Calculated properties

PBEsol gives SnCdSe2 (R3m) a me* of 0.14 m0. PBE+D3 gives SbI3Cl8 (P-1) (uniaxial strain ε = +1% along [100]) (remark: doubtful) a me* of 2.51 m0. r2SCAN+D4 gives Mg2CdZn3O6 (P3m1) (biaxial ε∥ = -1.2%, (11-20) plane) a me* of 0.29 m0. LAK predicts that Sc2GaAl3N6 (P-1) has a me* of 0.44 m0.